Within r2SCAN, Ni on Ga's site at the Ga core of the perfect 60° dislocation in GaAs (F-43m) (Burgers vector 1/2⟨110⟩, line along ⟨110⟩, glide plane (111), core structure: glide set, with a 5/7 ring and a single period, one defect per 16.0 Å of line) (remark: this method missed its lab check in Si) is found to have an E$_b$ to the dislocation (q = 0, E$_b$ > 0 attractive) of 0.76 eV.
Within dielectric-dependent r2SCAN hybrid on r2SCAN geometries, Ta on Si's site at the C core of the 90° Shockley partial in C1 Si1 (F$\bar{4}$3m) (Burgers vector 1/6⟨112⟩, line along ⟨110⟩, glide plane (111), core structure: glide set, with the double-period reconstruction, one defect per 12.3 Å of line) (remark: the same calculation in r2SCAN missed its lab check in Si) is found to have an E$_b$ to the dislocation (q = +1, E$_b$ > 0 attractive) of 0.98 eV.
Interstitial Li at the Lomer edge dislocation in Si (Fd$\bar{3}$m) (Burgers vector 1/2⟨110⟩, line along ⟨110⟩, glide plane (001), core structure: 5/7 ring, one defect per 15.4 Å of line) was studied in r2SCAN (remark: this method missed its lab check; the crystal between the cell's cores is strongly sheared), where its E$_b$ to the dislocation (q = +1, E$_b$ > 0 attractive) equals 0.41 eV.
Mn on In's site at the P core of the Lomer edge dislocation in In1 P1 (F$\bar{4}$3m) (Burgers vector 1/2⟨110⟩, line along ⟨110⟩, glide plane (001), core structure: 5/7 ring, one defect per 16.7 Å of line) was studied in r2SCAN (remark: this method missed its lab check in Si; includes the potential of a charged line, which depends on the cell; the crystal between the cell's cores is strongly sheared), where its E$_b$ to the dislocation (q = -1, E$_b$ > 0 attractive) equals 0.44 eV.